{"formula": "BaNi10P6", "sg": "#62", "xc": "r2SCAN meta-GGA", "average volume per atom [Å³/atom]": 13.2}
{"formula": "(31-1) Hf2Cr2C3 surface", "sg": "#12", "xc": "r²SCAN+rVV10", "workfunction [eV]": 3.96}
{"formula": "alpha-Co2SiO4", "xc": "r2SCAN meta-GGA", "E_form [eV atom⁻¹]": -1.93, "experiment": "formation enthalpy -1406.7 kJ/mol (olivine, 298.15 K)"}
{"formula": "Y20InSi11", "sg": "Amm2", "xc": "r2SCAN meta-GGA", "average volume per atom [Å³/atom]": 25.1}